## GaP, Mg_Ga-V_Ga pair, lowest-energy configuration for each charge state
DD-r²SCAN results
remark: not checked against measurements
relaxation volume (charge state -2, electron reservoir at the VBM): -12.7 Å³
defect relaxation volume in charge state -2 at EF = E_CBM: -7.0 Å³
minimum dE_f/dε over defect orientations for biaxial tensile strain in the (001) plane, q = -2, EF at the VBM: 15 meV/%
biaxial strain coefficient of the defect formation energy ((001) plane, tensile positive), highest value over all orientations, charge state -2, Fermi energy at the valence-band edge: 217 meV/%
strain derivative of the defect formation energy for uniaxial stress along [110] (tensile strain positive), charge state -2, EF at the VBM, minimum over defect orientations: -16 meV/%
max. dE_f/dε over orientations (uniaxial stress ∥ [110], tensile ε > 0, q = -2, EF = E_VBM): 229 meV/%

## bixbyite In₂O₃, Ga_In-N_O pair, lowest-energy configuration for each charge state
HSE06 results
remark: not checked against measurements
relaxation volume in charge state 0: -5.7 Å³

## monoclinic HfO2 (space group P21/c), Lu on Hf's site next to S on O's site, in its lowest form at each charge
HSE06 results
remark: not checked against measurements
relaxation volume (charge state +3, electron reservoir at the VBM): 11.7 Å³
defect relaxation volume in charge state +3 at EF = E_CBM: 11.9 Å³
strain derivative of the defect formation energy, dE_f/dε, for biaxial tension in the (001) plane, q = +3, EF at the VBM: -254 meV/%
dE_f/dε (uniaxial stress ∥ [100], tensile ε > 0, q = +3, EF = E_VBM): -39 meV/%

## zircon (ZrSiO₄), P_Si-Hᵢ pair, lowest-energy configuration for each charge state
HSE06 results
remark: not checked against measurements
relaxation volume in charge state 0: 0.1 Å³
strain derivative of the formation energy in charge state 0 under tensile biaxial strain in the (001) plane: 9 meV/%
minimum ∂E_form/∂ε over orientations, uniaxial tension along [100] with lateral relaxation, charge state 0: -4 meV/%
dE_f/dε for uniaxial stress ∥ [100] (ε > 0 in tension, q = 0, max. over orientations): 13 meV/%

## wurtzite AlN (space group P63mc), Si on Al's site next to Y on Al's site, in its lowest form at each charge
DD-r²SCAN results
remark: not checked against measurements
relaxation volume in charge state 0: 10.7 Å³
strain derivative of the formation energy in charge state 0 under tensile biaxial strain in the (001) plane: -235 meV/%
minimum ∂E_form/∂ε over orientations, uniaxial tension along [100] with lateral relaxation, charge state 0: -103 meV/%
dE_f/dε for uniaxial stress ∥ [100] (ε > 0 in tension, q = 0, max. over orientations): -53 meV/%

## monoclinic ZrO₂, La_Zr-Ta_Zr pair, lowest-energy configuration for each charge state
r²SCAN results
remark: not checked against measurements
relaxation volume (charge state -1, electron reservoir at the VBM): 11.0 Å³
defect relaxation volume in charge state -1 at EF = E_CBM: 10.9 Å³

## GaN, Be_Ga-Fᵢ pair, lowest-energy configuration for each charge state
HSE06 results
remark: not checked against measurements
relaxation volume in charge state 0: 3.1 Å³
strain derivative of the formation energy in charge state 0 under tensile biaxial strain in the (001) plane: -118 meV/%
minimum ∂E_form/∂ε over orientations, uniaxial tension along [100] with lateral relaxation, charge state 0: -85 meV/%
dE_f/dε for uniaxial stress ∥ [100] (ε > 0 in tension, q = 0, max. over orientations): 44 meV/%

## PtAl2 (space group Fm-3m), interstitial O, another low site, O next to 3 Al, host Pt displaced off the lattice sites, 1.15 Å from the nearest ideal Pt site
r²SCAN results
remark: rough, from a coarse k-mesh
trace of the relaxation volume tensor: 5.6 Å³

## theta-Al₂O₃, Ga_Al-Hf_Al pair, lowest-energy configuration for each charge state
HSE06 results
remark: not checked against measurements
relaxation volume (charge state -1, electron reservoir at the VBM): 13.7 Å³
defect relaxation volume in charge state -1 at EF = E_CBM: 6.4 Å³
strain derivative of the defect formation energy, dE_f/dε, for biaxial tension in the (001) plane, q = -1, EF at the VBM: -205 meV/%
dE_f/dε (uniaxial stress ∥ [100], tensile ε > 0, q = -1, EF = E_VBM): -23 meV/%

## beta-Si₃N₄, C_Si-Ti_Si pair, lowest-energy configuration for each charge state
HSE06 results
remark: not checked against measurements
relaxation volume in charge state 0: -4.8 Å³
strain derivative of the formation energy in charge state 0 under tensile biaxial strain in the (001) plane: 147 meV/%
minimum ∂E_form/∂ε over orientations, uniaxial tension along [100] with lateral relaxation, charge state 0: -38 meV/%
dE_f/dε for uniaxial stress ∥ [100] (ε > 0 in tension, q = 0, max. over orientations): 87 meV/%

## hafnon (HfSiO₄), Al_Si-Si_Hf pair, lowest-energy configuration for each charge state
DD-r²SCAN results
remark: not checked against measurements
relaxation volume (charge state -1, electron reservoir at the VBM): -3.2 Å³
defect relaxation volume in charge state -1 at EF = E_CBM: -7.1 Å³
strain derivative of the defect formation energy, dE_f/dε, for biaxial tension in the (001) plane, q = -1, EF at the VBM: 315 meV/%
strain derivative of the defect formation energy for uniaxial stress along [100] (tensile strain positive), charge state -1, EF at the VBM, minimum over defect orientations: 109 meV/%
max. dE_f/dε over orientations (uniaxial stress ∥ [100], tensile ε > 0, q = -1, EF = E_VBM): 189 meV/%

## rutile GeO₂ (space group P4₂/mnm, No. 136), Crᵢ center, in the most stable geometry along its diffusion pathway
r²SCAN results
remark: a rival form or path lies close; not checked against measurements
relaxation volume (charge state +3, electron reservoir at the VBM): 19.2 Å³
defect relaxation volume in charge state +3 at EF = E_CBM: 43.9 Å³